Computed values

[DFT-PBEsol] WFePd6 (space group P4/mmm), neutral Pd vacancy (next to 4 Fe and 8 Pd), 32-atom cell: electronic DOS in a window of about ±0.4 eV centered on the Fermi energy = 0.933 states/eV per atom, spin polarization near EF = -47.33 %, M_tot per cell = 16.17 μB, maximum local spin moment = 3.348 μB